Simulation summary

r2SCAN+rVV10//rev-vdW-DF2 gives ring opening of adsorbed cyclo[C(CHC)CCCHCHCH] to CCHCHCHC(C)CHC* on Ru(10-11) (remark: the same calculation in rev-vdW-DF2 missed its lab check; the barrier may be far too high, as the path may not begin at the reactant's lowest pose) a forward activation barrier from the adsorbed reactant of 1.34 eV.
rev-vdW-DF2 gives the reaction Mo((CH3)3CN)* → Mo(CH3C(CH2)(CH3)N)* + H* on Mo(111) (remark: this method missed its lab check) a forward activation barrier from the adsorbed reactant of 0.80 eV.